* HfTiC2 (R-3m), dilute Ge solute: r²SCAN heat of solution of Ge 2.25 eV, heat of solution of Ge at saturation 3.04 eV, change of volume by one atom of Ge 12.7 Å³
* YZr5N4 (C2/m), Ge at infinite dilution: r²SCAN heat of solution of Ge 0.74 eV, heat of solution of Ge at saturation 2.92 eV, change of volume by one atom of Ge 16.0 Å³
* Fe3Co7 (C2/m), Ge at infinite dilution: r²SCAN heat of solution of Ge -0.17 eV, heat of solution of Ge at saturation 0.21 eV, change of volume by one atom of Ge 2.1 Å³